Relaxed structures from a DFT study of interstitial Be at the As core of the 90° Shockley partial in GaAs (F-43m)

They can include metastable forms and reference structures, such as a clean host or a free molecule. Learned potentials proposed many of the starting structures, and made any amorphous part.

The defect in the dipole's cell (As288BeGa288), relaxed in r2SCAN:
577
Lattice="19.6274 -19.6999 0.0151 21.968 19.6999 -0.0305 0 0 16.0337" pbc="T T T"
Ga 22.726 -15.994 0.008
As 15.681 -13.534 0.008
As 22.624 -13.538 0.007
Ga 18.004 -12.709 0.01
As 10.979 -10.256 0.019
As 17.97 -10.251 0.01
As 24.88 -10.233 0.005
Ga 20.292 -9.435 0.009
As 20.318 -6.981 0.014
As 27.201 -6.987 0.008
Ga 22.634 -6.157 0.012
Ga 29.503 -6.192 0.021
Ga 8.593 -6.11 0.015
Ga 15.704 -6.138 0.004
As 8.504 -3.656 0.015
As 15.826 -3.684 0.001
As 22.739 -3.705 0.019
As 29.542 -3.747 0.014
Ga 3.813 -2.865 0.009
Ga 18.187 -2.871 0.009
Ga 25.05 -2.871 0.01
As 18.518 -0.428 0.01
As 25.3 -0.426 0.035
Ga 1.12 0.415 0.015
Ga 20.837 0.415 0
As 28.119 2.81 0.016
As 35.446 2.818 -0.008
As 21.137 2.865 0.007
As 14.359 3.001 -0.005
Ga 16.642 3.748 0.006
Ga 23.47 3.695 0.01
As 30.598 6.064 0.017
As 16.711 6.183 0.007
As 23.581 6.155 0.003
Ga 19.004 6.988 0.002
Ga 25.905 6.98 0.013
Ga 32.926 6.955 -0.002
As 12.132 9.416 -0.014
As 19.023 9.434 -0.002
As 25.942 9.438 -0.003
Ga 14.429 10.208 0.019
Ga 21.317 10.263 -0.008
Ga 28.263 10.261 0.009
As 14.404 12.645 0.048
As 21.281 12.717 -0.018
As 28.247 12.724 -0.014
Ga 16.686 13.464 -0.019
Ga 23.58 13.544 -0.018
As 3.459 -0.414 0.075
Ga 7.91 0.401 0.057
Ga 30.522 3.553 0.068
Ga 31.846 -3.021 0.16
Ga 13.883 0.62 0.275
As 32.364 -0.63 0.604
Ga 11.641 0.614 1.307
As 34.678 -0.607 1.716
Ga 12.178 -6.044 1.942
As 12.239 -3.565 1.854
As 10.968 2.934 1.899
Ga 8.704 7.015 1.949
As 16.988 -16.819 2
Ga 19.291 -15.985 2.01
As 19.174 -13.533 2.01
As 26.046 -13.504 1.991
Ga 14.468 -12.744 2.01
Ga 21.481 -12.712 2.01
As 14.466 -10.263 2.006
As 21.442 -10.259 2.01
As 28.307 -10.255 1.993
Ga 30.617 -9.504 2.003
Ga 9.811 -9.381 2.023
Ga 16.804 -9.432 2.015
Ga 23.745 -9.43 2.012
As 30.605 -7.08 2.007
As 16.836 -6.966 2.023
As 23.768 -6.981 2.013
As 9.828 -6.893 2.013
Ga 19.175 -6.155 2.02
Ga 26.074 -6.169 2.009
As 5.029 -3.67 2.02
As 19.29 -3.697 2.031
As 26.155 -3.717 2.009
Ga 35.1 -3.017 1.979
Ga 21.625 -2.865 2.023
Ga 28.461 -2.923 2.015
Ga 14.684 -2.807 1.985
As 28.689 -0.463 1.954
As 21.882 -0.413 2.041
Ga 17.492 0.407 2.043
Ga 24.206 0.427 2.019
Ga 39.304 0.428 1.964
As 4.24 2.873 1.997
As 17.715 2.864 2.011
As 24.611 2.87 2.019
Ga 34.138 3.559 1.984
Ga 20.018 3.693 2.016
Ga 26.984 3.675 2.015
Ga 6.494 3.757 1.961
Ga 13.212 3.822 1.973
As 20.13 6.149 2.007
As 27.074 6.145 2.016
As 34.096 6.066 1.983
As 13.27 6.24 2.004
Ga 29.419 6.942 2.026
Ga 15.575 6.983 2.01
Ga 22.436 6.984 2.008
As 15.582 9.417 2.017
As 22.471 9.442 1.999
As 29.462 9.429 2.006
Ga 17.87 10.237 2.003
Ga 24.78 10.275 2
As 17.835 12.683 1.994
As 24.761 12.733 1.99
Ga 20.117 13.519 1.988
Ga 27.077 13.57 1.994
As 20.016 15.971 1.971
Ga 22.292 16.814 1.973
As 21.982 19.272 1.98
Ga 32.89 -6.299 2.093
Ga 7.347 -2.787 2.061
As 15.202 -0.399 2.067
Ga 4.655 0.426 2.063
As 31.689 2.745 2.101
As 32.853 -3.87 2.182
As 7.037 -0.335 2.203
Ga 30.961 0.363 2.342
As 11.752 -0.358 3.636
Ga 35.723 0.397 3.817
Ga 11.192 -2.745 3.914
As 38.107 -0.431 3.897
Ga 27.63 0.376 3.946
Ga 9.858 3.806 3.928
As 9.846 6.236 3.946
As 20.445 -16.824 4.011
Ga 22.736 -15.993 4.019
As 15.68 -13.545 4.004
As 22.619 -13.543 4.016
Ga 18.004 -12.716 4.01
Ga 24.912 -12.719 4.011
As 10.982 -10.258 4.015
As 17.974 -10.259 4.012
As 24.867 -10.274 4.013
Ga 27.163 -9.475 4.003
Ga 13.307 -9.38 3.998
Ga 20.296 -9.439 4.014
As 20.328 -6.984 4.017
As 27.157 -7.044 4.012
As 13.322 -6.895 3.982
Ga 29.467 -6.333 4.012
Ga 22.643 -6.154 4.016
Ga 15.681 -6.107 4.025
Ga 8.671 -5.994 4.021
As 29.45 -3.921 4.001
As 36.241 -3.767 3.997
As 22.754 -3.701 4.019
As 15.771 -3.643 4.039
As 8.7 -3.49 4.029
Ga 3.789 -2.877 4.013
Ga 18.153 -2.852 4.034
Ga 25.07 -2.879 4.013
As 3.455 -0.422 4.016
As 25.319 -0.424 4.012
Ga 1.141 0.421 3.992
As 28.131 2.815 4.034
As 35.421 2.846 3.961
As 14.283 2.871 3.963
As 21.143 2.87 4.025
As 7.574 3 3.991
Ga 16.58 3.678 4.009
Ga 23.474 3.706 4.018
Ga 37.756 3.695 3.962
As 16.683 6.131 4.011
As 23.59 6.168 4.016
Ga 12.137 7.02 4.006
Ga 18.981 6.957 4.009
Ga 25.915 7.001 4.007
Ga 32.937 6.952 3.986
As 12.129 9.445 4.011
As 19.012 9.409 4.003
As 25.963 9.466 4.005
Ga 14.439 10.194 4.028
Ga 21.306 10.248 4.002
Ga 28.29 10.306 3.995
As 21.275 12.702 3.992
As 28.307 12.788 3.994
Ga 16.688 13.483 4
Ga 23.571 13.533 3.99
As 23.464 15.986 3.979
Ga 18.857 16.814 3.962
As 18.483 -0.408 4.105
Ga 14.05 0.398 4.055
Ga 20.818 0.42 4.071
Ga 30.545 3.584 4.09
As 30.599 6.081 4.057
As 14.424 12.622 4.055
Ga 31.667 -3.058 4.185
Ga 8.074 0.613 4.29
As 31.139 -0.65 4.672
Ga 10.309 0.604 5.332
As 28.876 -0.621 5.793
As 34.821 -0.48 5.869
Ga 39.265 0.413 5.916
As 10.94 2.926 5.91
As 16.968 -16.828 5.998
Ga 19.279 -15.998 6.013
As 19.16 -13.541 6.02
As 26.046 -13.501 6.029
Ga 14.519 -12.692 6.002
Ga 21.472 -12.72 6.023
As 21.435 -10.266 6.021
As 28.31 -10.256 6.008
As 14.49 -10.229 5.997
Ga 30.613 -9.478 6.033
Ga 9.82 -9.378 6.01
Ga 16.826 -9.418 6.014
Ga 23.739 -9.439 6.016
As 16.857 -6.961 6.013
As 23.76 -6.991 6.022
As 30.604 -7.05 6.04
As 9.827 -6.894 6.024
Ga 19.194 -6.15 6.021
Ga 26.067 -6.197 6.021
Ga 12.176 -6.045 6.005
As 26.132 -3.751 6.025
As 5.003 -3.698 6.01
As 19.317 -3.697 6.022
As 12.226 -3.562 6.008
Ga 28.437 -3.026 5.995
Ga 21.656 -2.866 6.029
Ga 35.083 -2.949 5.981
Ga 7.307 -2.808 6.011
As 21.974 -0.418 6.044
Ga 24.297 0.426 6.037
As 4.236 2.878 6.012
As 17.69 2.863 6.025
As 24.615 2.877 6.028
Ga 13.23 3.717 5.976
Ga 20.008 3.686 6.023
Ga 26.972 3.68 6.009
Ga 34.244 3.673 5.998
Ga 6.5 3.759 6.02
As 20.119 6.146 6.018
As 27.063 6.15 6.027
As 34.168 6.141 5.975
As 13.255 6.166 5.996
Ga 8.711 7.007 5.968
Ga 15.556 6.952 6.014
Ga 22.427 6.978 6.015
Ga 29.374 7.005 5.973
As 15.578 9.389 6.024
As 22.464 9.435 6.009
As 29.457 9.466 6.019
Ga 17.867 10.219 6.005
Ga 24.773 10.265 6.005
As 17.842 12.665 5.993
As 24.749 12.72 5.996
Ga 20.117 13.526 5.991
Ga 27.062 13.55 5.99
As 20.017 15.983 5.969
Ga 22.294 16.825 5.979
As 21.989 19.285 5.96
Ga 32.902 -6.292 6.067
As 32.869 -3.859 6.117
Ga 14.638 -2.778 6.065
As 6.754 -0.4 6.095
Ga 4.476 0.416 6.053
Ga 17.304 0.42 6.098
As 31.925 2.795 6.072
As 14.914 -0.329 6.212
Ga 32.571 0.394 6.322
As 10.199 -0.385 7.64
Ga 10.814 -2.77 7.914
Ga 35.937 0.351 7.866
Ga 9.872 3.776 7.93
Ga 32.975 7.002 7.947
As 20.434 -16.826 8.022
Ga 22.726 -15.994 8.026
As 15.676 -13.54 8.013
As 22.626 -13.537 8.025
Ga 18.009 -12.706 8.029
Ga 24.91 -12.673 8.02
As 10.983 -10.226 8.028
As 17.974 -10.247 8.024
As 24.882 -10.231 8.022
Ga 13.326 -9.401 8
Ga 20.299 -9.43 8.027
Ga 27.187 -9.427 8.012
As 20.33 -6.973 8.031
As 27.206 -6.981 8.027
As 13.357 -6.934 7.989
Ga 29.513 -6.193 8.043
Ga 8.592 -6.109 8.029
Ga 15.711 -6.134 8.02
Ga 22.651 -6.149 8.031
As 36.243 -3.796 7.968
As 8.503 -3.655 8.033
As 15.833 -3.68 8.019
As 22.773 -3.691 8.036
As 29.561 -3.737 8.042
Ga 3.811 -2.863 8.026
Ga 18.195 -2.867 8.031
Ga 25.101 -2.87 8.039
As 18.532 -0.423 8.034
As 25.506 -0.425 7.974
As 38.243 -0.443 7.952
Ga 1.116 0.415 8.033
Ga 20.859 0.415 8.033
Ga 27.909 0.377 7.97
As 28.174 2.836 7.997
As 35.469 2.805 7.967
As 7.63 2.881 8.001
As 21.142 2.867 8.029
As 14.356 3.002 8.014
Ga 30.571 3.555 7.99
Ga 23.475 3.699 8.032
Ga 37.775 3.697 7.989
Ga 16.638 3.752 8.026
As 9.84 6.209 7.967
As 16.708 6.186 8.026
As 23.576 6.157 8.025
Ga 12.137 6.988 7.998
Ga 18.999 6.993 8.02
Ga 25.896 6.982 8.025
As 12.13 9.419 8.011
As 19.02 9.438 8.016
As 25.938 9.439 8.017
Ga 14.435 10.19 8.026
Ga 21.314 10.267 8.01
Ga 28.253 10.272 8.018
As 14.415 12.62 8.047
As 21.28 12.72 8
As 28.244 12.731 8.006
Ga 16.689 13.461 7.99
Ga 23.578 13.548 8
As 23.477 16.001 7.987
Ga 18.861 16.791 7.975
As 3.456 -0.413 8.092
Ga 7.91 0.401 8.076
As 30.627 6.082 8.056
Ga 31.874 -3.012 8.17
Ga 13.876 0.623 8.296
As 32.457 -0.604 8.58
Ga 11.637 0.615 9.327
As 34.719 -0.622 9.74
As 12.24 -3.564 9.87
As 10.966 2.935 9.918
As 16.987 -16.823 10.019
Ga 19.293 -15.987 10.028
As 19.174 -13.534 10.027
As 26.047 -13.501 10.009
Ga 14.54 -12.706 10.031
Ga 21.483 -12.71 10.028
As 21.447 -10.256 10.028
As 14.465 -10.242 10.023
As 28.306 -10.249 10.013
Ga 30.612 -9.486 10.027
Ga 9.819 -9.372 10.038
Ga 16.818 -9.425 10.032
Ga 23.751 -9.423 10.031
As 30.6 -7.059 10.043
As 16.844 -6.96 10.04
As 23.781 -6.972 10.033
As 9.829 -6.888 10.029
Ga 26.088 -6.155 10.034
Ga 19.187 -6.149 10.037
Ga 12.182 -6.042 9.959
As 5.026 -3.667 10.039
As 19.312 -3.69 10.045
As 26.195 -3.701 10.044
Ga 35.126 -3.04 9.986
Ga 21.655 -2.859 10.039
Ga 14.685 -2.806 10.001
As 21.987 -0.411 10.03
Ga 24.361 0.406 10.011
Ga 39.284 0.419 9.979
As 4.24 2.874 10.015
As 17.715 2.867 10.029
As 24.643 2.863 10.025
Ga 34.246 3.535 9.988
Ga 27.018 3.64 10.044
Ga 20.018 3.697 10.033
Ga 6.494 3.759 9.979
Ga 13.209 3.823 9.991
As 27.064 6.118 10.025
As 34.052 6.057 9.998
As 13.268 6.241 10.023
As 20.124 6.153 10.025
Ga 8.705 7.02 9.967
Ga 15.573 6.986 10.03
Ga 22.429 6.987 10.027
Ga 29.363 6.988 10.048
As 15.579 9.419 10.038
As 22.466 9.445 10.018
As 29.463 9.455 10.023
Ga 17.866 10.241 10.02
Ga 24.774 10.278 10.017
As 17.83 12.687 10.011
As 24.757 12.736 10.008
Ga 20.113 13.522 10.004
Ga 27.072 13.575 10.014
As 20.009 15.974 9.987
Ga 22.286 16.815 9.989
As 21.97 19.272 9.995
Ga 32.903 -6.331 10.084
Ga 28.514 -2.912 10.072
Ga 7.345 -2.787 10.079
As 15.202 -0.397 10.081
As 28.817 -0.447 10.053
Ga 4.653 0.426 10.081
Ga 17.492 0.41 10.058
As 31.772 2.881 10.09
Be 31.675 5.261 10.092
As 32.898 -3.919 10.151
As 7.035 -0.335 10.221
Ga 31.143 0.333 10.369
As 11.75 -0.36 11.653
Ga 11.192 -2.747 11.932
As 38.099 -0.435 11.924
Ga 35.709 0.377 11.871
Ga 9.857 3.808 11.946
As 20.443 -16.823 12.031
Ga 22.736 -15.99 12.037
As 15.673 -13.554 12.037
As 22.624 -13.539 12.032
Ga 18.007 -12.715 12.027
Ga 24.916 -12.709 12.028
As 17.975 -10.258 12.032
As 24.876 -10.262 12.032
As 10.982 -10.237 12.038
Ga 13.316 -9.374 12.031
Ga 20.3 -9.437 12.032
Ga 27.171 -9.45 12.023
As 20.334 -6.982 12.035
As 27.175 -7.014 12.039
As 13.324 -6.891 12.001
Ga 29.473 -6.242 12.045
Ga 15.685 -6.105 12.042
Ga 22.651 -6.149 12.037
Ga 8.67 -5.995 12.043
As 36.238 -3.768 12.027
As 22.773 -3.697 12.038
As 8.7 -3.491 12.046
Ga 3.784 -2.875 12.031
Ga 18.16 -2.85 12.042
As 3.448 -0.421 12.032
As 25.403 -0.426 12.045
Ga 1.131 0.42 12.009
As 35.426 2.834 12.011
As 14.283 2.87 11.978
As 21.154 2.867 12.03
As 7.574 3.001 12.008
Ga 16.579 3.682 12.025
Ga 23.489 3.693 12.032
Ga 37.761 3.681 11.988
As 16.68 6.136 12.031
As 9.846 6.238 11.963
As 23.59 6.158 12.024
Ga 12.136 7.025 12.024
Ga 18.978 6.961 12.027
Ga 25.91 6.994 12.026
As 19.008 9.413 12.021
As 12.128 9.45 12.029
As 25.96 9.46 12.016
Ga 14.438 10.201 12.05
Ga 21.302 10.251 12.021
Ga 28.282 10.31 12.023
As 21.269 12.705 12.01
As 28.304 12.789 12.01
Ga 16.683 13.483 12.021
Ga 23.567 13.534 12.009
As 23.458 15.987 11.997
Ga 18.853 16.81 11.984
As 29.522 -3.824 12.074
As 15.776 -3.641 12.052
Ga 31.801 -3 12.128
Ga 25.094 -2.871 12.053
As 18.509 -0.407 12.1
Ga 27.76 0.317 12.148
Ga 14.049 0.398 12.069
Ga 20.856 0.414 12.051
As 28.136 2.794 12.072
As 30.613 6.051 12.055
Ga 32.97 6.989 12.077
As 14.418 12.627 12.076
Ga 30.541 3.499 12.206
Ga 8.074 0.614 12.307
As 31.352 -0.66 12.515
Ga 10.31 0.605 13.348
As 34.85 -0.481 13.949
Ga 39.257 0.409 13.945
As 10.941 2.927 13.926
As 16.962 -16.83 14.029
Ga 19.275 -15.999 14.033
As 19.161 -13.541 14.037
As 26.046 -13.499 14.045
Ga 14.513 -12.697 14.04
Ga 21.473 -12.718 14.037
As 21.438 -10.263 14.039
As 28.312 -10.251 14.024
As 14.486 -10.233 14.025
Ga 30.611 -9.464 14.046
Ga 16.823 -9.421 14.035
Ga 23.742 -9.43 14.033
As 16.854 -6.964 14.03
As 23.767 -6.981 14.043
As 9.827 -6.896 14.043
Ga 19.19 -6.153 14.036
Ga 26.072 -6.164 14.043
Ga 12.176 -6.046 14.027
As 5.002 -3.699 14.026
As 19.31 -3.7 14.034
As 12.227 -3.563 14.024
Ga 21.648 -2.87 14.038
Ga 35.087 -2.946 14.022
Ga 7.306 -2.808 14.029
Ga 28.449 -2.844 14.044
As 21.957 -0.422 14.043
Ga 24.276 0.415 14.037
As 4.236 2.879 14.029
As 17.694 2.862 14.035
As 24.617 2.868 14.042
Ga 13.232 3.717 13.991
Ga 20.012 3.682 14.031
Ga 34.223 3.659 14.043
Ga 6.501 3.761 14.037
As 20.122 6.142 14.03
As 27.06 6.146 14.029
As 34.162 6.13 14.04
As 13.256 6.165 14.011
Ga 8.711 7.012 13.984
Ga 15.555 6.959 14.036
Ga 22.431 6.973 14.029
As 15.574 9.4 14.049
As 22.465 9.431 14.022
As 29.459 9.456 14.024
Ga 17.865 10.222 14.025
Ga 24.774 10.261 14.022
As 17.836 12.667 14.015
As 24.749 12.717 14.01
Ga 20.112 13.528 14.011
Ga 27.061 13.549 14.009
As 20.01 15.985 13.995
Ga 22.289 16.825 13.999
As 21.985 19.285 13.981
Ga 9.819 -9.382 14.055
As 30.603 -7.037 14.054
Ga 32.898 -6.271 14.092
As 32.87 -3.845 14.137
As 26.169 -3.722 14.059
Ga 14.64 -2.779 14.078
As 28.945 -0.473 14.105
As 6.754 -0.4 14.11
Ga 4.476 0.416 14.068
Ga 17.315 0.417 14.097
Ga 26.979 3.676 14.06
Ga 29.37 6.993 14.124
As 14.921 -0.33 14.22
As 31.913 2.767 14.168
Ga 32.568 0.356 14.318
As 10.2 -0.385 15.656
Ga 10.814 -2.771 15.931
Ga 27.635 0.351 15.945
Ga 35.952 0.378 15.915
Ga 9.874 3.776 15.946
As 20.435 -16.826 16.039
Ga 24.907 -12.675 16.036
Ga 13.314 -9.412 16.033
Ga 27.184 -9.43 16.027
As 13.353 -6.942 16.008
As 36.237 -3.796 16.007
As 38.247 -0.441 15.99
As 7.631 2.881 16.016
Ga 37.754 3.707 16.013
As 9.841 6.209 15.982
Ga 12.139 6.986 16.011
As 23.478 15.998 16.003
Ga 18.855 16.793 16.005
